DFT results

MoO2Br2* → MoOBr2* + O* on Mo(110) precovered with 8.0 O/nm² (1.12 nm² of surface per periodic cell) was studied in RPBE//rev-vdW-DF2 (remark: the layer rearranges into a higher form than its reference, and a lower one may exist; it may split as it lands; the barrier may be far too high, as the path may not begin at the reactant's lowest pose; the saddle has no imaginary mode on a rigid slab), where its forward barrier Ea,fwd, referenced to the adsorbed reactant equals 0.48 eV. Within optB88-vdW//rev-vdW-DF2, SiH3* → SiH2* + H* on the Si-terminated (10-11) surface of hexagonal MoSi2 (remark: the same calculation in rev-vdW-DF2 missed its lab check) is found to have a forward barrier Ea,fwd, referenced to the adsorbed reactant of 0.01 eV. Within rev-vdW-DF2, the reaction Ta((CH3)3CN)* → Ta(CH3C(CH2)(CH3)N)* + H* on Al-terminated Al3Ta(110) (remark: this method missed its lab check; the barrier may be too low, as DFT didn't follow the whole path) is found to have a forward barrier Ea,fwd, referenced to the adsorbed reactant of 0.89 eV. Within r2SCAN+rVV10//rev-vdW-DF2, the formation of cyclo[C(CHCH2)CHCHCHCH]* and H* from cyclo[C(CHCH3)CHCHCHCH]* on the Si termination of IrSi(011) (lattice constants b < a < c) (remark: the same calculation in rev-vdW-DF2 missed its lab check) is found to have a forward barrier Ea,fwd, referenced to the adsorbed reactant of 1.24 eV and a TS energy vs. gas-phase reactant of -1.42 eV.